Rb6Te2Se in Immm, No. 71 / LDA / polycrystalline shear wave velocity 1.326 km/s / Debye temperature ΘD from the average sound velocity 125.1 K